First-principles data

Ag2RuBr6 (R-3) | r²SCAN+D3(BJ) | maximum site-projected spin moment 1.164 μB
(001)-oriented MnSe2O5 surface (C2/c), slab thickness = 10.2 Å | DFT-LDA | maximum site-projected spin moment 4.781 μB